According to MS-B86bl, Co5Al4Ge [P4/mmm] has an enthalpy of formation of -0.55 eV/atom.
At the GGA-PBEsol level, Cs4Ag2PBi [Amm2] shows an enthalpy of formation of -0.32 eV/atom.
According to MACE-MPA-0 (machine-learned potential), Cd5SnS5Se [P3m1] has an enthalpy of formation of -0.49 eV/atom.
According to DFT-LDA, Ta12Cu3Ni [I4/mmm] (remark: doubtful: it includes the strain energy of another functional's geometry) has an enthalpy of formation of 0.08 eV/atom.
At the MACE-MPA-0 (machine-learned potential) level, Mn2RhAuSb2 [P-4m2] shows an enthalpy of formation of -0.19 eV/atom.
According to HSE, RhAg6 [I4/mmm] (remark: doubtful: it includes the strain energy of another functional's geometry) has an enthalpy of formation of 0.10 eV/atom.
According to MACE-MPA-0 (machine-learned potential), C2N4O4Te3 [C2/c] (remark: doubtful: it includes the strain energy of another functional's geometry) has an enthalpy of formation of 0.29 eV/atom.
According to r²SCAN, In4Al2NSb5 [Pm] has an enthalpy of formation of -0.08 eV/atom.
At the MACE-MPA-0 (machine-learned potential) level, PdPbCl6 [R-3m] (remark: doubtful: it includes the strain energy of another functional's geometry) shows an enthalpy of formation of -0.73 eV/atom.
According to GGA-PBEsol, CaCuFeP2 [I-4m2] (remark: not the ground state) has an enthalpy of formation of -0.68 eV/atom.
According to r²SCAN, MgZr2N [C2/m] has an enthalpy of formation of -1.00 eV/atom.
According to r2SCAN+rVV10, Co4MgIn3 [P4/mmm] has an enthalpy of formation of 0.23 eV/atom.
At the HSE level, ordered PbS0.2Te0.8 [R-3m] (remark: doubtful: it includes the strain energy of another functional's geometry) shows an enthalpy of formation of -0.47 eV/atom.
According to r²SCAN, ordered BaZn0.5Cd0.5 [Imm2] has an enthalpy of formation of -0.20 eV/atom.
According to MACE-MPA-0 (machine-learned potential), Ti7Sn [I4/mmm] has an enthalpy of formation of -0.10 eV/atom.
According to AM05, La2Sn2O5Se2 [I4/mmm] (remark: doubtful: it includes the strain energy of another functional's geometry) has an enthalpy of formation of -2.02 eV/atom.
According to PET-OMat-S (machine-learned potential), LaPtSn2Si [I4mm] has an enthalpy of formation of -0.69 eV/atom.
According to r²SCAN, Fe5Co3 [I4/mmm] has an enthalpy of formation of -0.19 eV/atom.
At the r²SCAN level, TaCo4Cu [F-43m] (remark: doubtful: it includes the strain energy of another functional's geometry) shows an enthalpy of formation of 0.00 eV/atom.
At the vdW-DF-C09 level, Co2O3 [Ia-3] shows an enthalpy of formation of -1.22 eV/atom.
At the RPA@r2SCAN level, Li6PO5Cl [F-43m] shows an enthalpy of formation of -2.39 eV/atom.
According to HSE, InB5P3Sb3 [P3m1] (remark: doubtful: it includes the strain energy of another functional's geometry) has an enthalpy of formation of 0.08 eV/atom.
According to r²SCAN, HfCrNb2C4 [C2/m] (spins ferromagnetic) (remark: doubtful: it includes the strain energy of another functional's geometry) has an enthalpy of formation of -0.59 eV/atom.
At the GGA-PBEsol level, La6HfNbBi10 [P-31m] shows an enthalpy of formation of -0.80 eV/atom.